First-principles data

* Ni4Al2Si5Ge in P1, triclinic: r2SCAN enthalpy of formation -0.39 eV per atom
* La4SnPbO10 in P2/m: r2SCAN enthalpy of formation -2.86 eV per atom
* Ag4Cu5 in P-1, triclinic: r2SCAN+rVV10 enthalpy of formation 0.11 eV per atom
* Y4LuP5 in I4/m, tetragonal: r2SCAN enthalpy of formation -1.87 eV per atom
* CoAuAgSn2 in P3m1, trigonal: vdW-DF2 (remark: doubtful: it includes the strain energy of another functional's geometry) enthalpy of formation 0.28 eV per atom
* Cu2CdGeS3Te in Cm: HSE06 enthalpy of formation -0.45 eV per atom
* Mo3Ga2B2 in Immm: r2SCAN enthalpy of formation 0.10 eV per atom
* HfSi2 in P6222: HSE06 (remark: doubtful: it includes the strain energy of another functional's geometry) enthalpy of formation -0.50 eV per atom
* ZrMnPt2 in I-4m2, tetragonal: HSE06 (remark: doubtful: it includes the strain energy of another functional's geometry) enthalpy of formation -0.97 eV per atom
* LaYGe3 in Cmcm, orthorhombic: LDA (remark: doubtful: it includes the strain energy of another functional's geometry) enthalpy of formation -0.77 eV per atom
* Nb4NiAs in P4/mcc: MACE-MPA-0 (machine-learned potential) enthalpy of formation -0.31 eV per atom
* Ta3MoSi2 in Fmm2: PBEsol enthalpy of formation -0.53 eV per atom
* HfSnPtS6 in P312, sheet, 1 layer: r2SCAN+rVV10 enthalpy of formation -0.87 eV per atom
* SrRuNiO6 in P312, trigonal: HSE06 (remark: doubtful: it includes the strain energy of another functional's geometry) enthalpy of formation -1.23 eV per atom
* Ag4Cu2Ni3 in Cm, monoclinic: r2SCAN-L (remark: doubtful: it includes the strain energy of another functional's geometry) enthalpy of formation 0.14 eV per atom
* HfTiZr2Se2Te6 in P1, triclinic: HSE06+D3(BJ) (remark: doubtful: it includes the strain energy of another functional's geometry) enthalpy of formation -1.07 eV per atom